Calculated properties

1. HfPSe (Immm): PET-OMat-S (machine-learned potential) min. optical phonon freq. at Γ (imag. as negative) 93.43 cm^-1
2. γ-CuTi-type AgTi, [100], [001] shear strain component = +3.6%: PBEsol min. optical phonon freq. at Γ (imag. as negative) 93.36 cm^-1